First-principles data

| compound | space group | method | result |
|---|---|---|---|
| FeYF₆ | C2/m, no. 12 | r2SCAN+U+rVV10 | effective mass of holes in the b direction 3.2 m0 |
| Li2VSiO5 | P4/nmm | r2SCAN+U | ab-plane hole mass 47 m0; hole effective mass along c 40 m0 |